Calculated properties

Q: What does B3LYP-D4/C-PCM with 12 explicit outer waters give for the aqueous [Ce(C2H4NO2)(OH)(H2O)5]⁺ ion (dodecahedral, doublet, ligand bound by 1 amine N and 1 carboxyl O; ligand, in any protonation state: glycinate)?
A: The average Ce–O bond distance for coordinated carboxy groups is 2.472 Å, the average distance from cerium to the coordinated amino nitrogen is 2.667 Å, the average Ce–O(hydroxide) bond length is 2.386 Å, the ⟨r(Ce–OH2)⟩ is 2.640 Å, the number of solute–H···OH₂ hydrogen bonds to the outer waters is 11 and the number of hydrogen bonds accepted from outer-sphere water molecules is 8.